Simulation summary

Within PBEsol, zirconium monosulfide (ZrS) (P4/nmm, No. 129) (ε_biax = +1% in the (100) plane) is found to have an average DOS within approximately ±0.2 eV of the Fermi level of 0.601 states/eV per atom, an average band velocity magnitude at EF of 5.437 10⁵ m/s, a strain energy per atom of 2.022 meV/atom and an average in-plane stress (σxx + σyy)/2 (tensile > 0) of 1.489 GPa.
Ba2ZrTiO6 (Fm-3m, No. 225) was studied in PBEsol (remark: without LO-TO splitting), where its ω_max(Γ) equals 780 cm-1.
K3Sb (P63/mmc) was studied in HSE06@PBE, where its theoretical smallest direct gap equals 0.896 eV. In the lab, it shows a band gap of 1.1 eV (hexagonal, n-type photocathode).
Within PBE0@PBE, rutile hafnium(IV) oxide is found to have a theoretical band-gap energy of 6.44 eV. Measurements on HfO2 (amorphous) find a band gap of 5.7 eV (electron energy loss spectroscopy).